Simulation summary

Q: What does PBEsol give for Sn2Te2SeS (Pm)?
A: The transverse wave speed c_T in a polycrystalline solid is 1.259 km s⁻¹ and the elastic Debye temperature θ_D is 138.6 K.

Q: What does PBEsol give for Mg2GeO4 (Imma)?
A: The E_f is -2.37 eV/atom.